{"formula": "MnCO3", "sg": "P2/c", "xc": "r2SCAN+U+rVV10", "maximum atomic magnetic moment μ_max [Bohr magnetons]": 4.26, "saturation magnetic polarisation J_s [T]": 0.00, "FM stabilisation energy against the most favourable competing order [meV per magnetic atom]": -9, "experiment": "MnCO3 (calcite, R-3c): ordered moment = 5 μB (for Mn)"}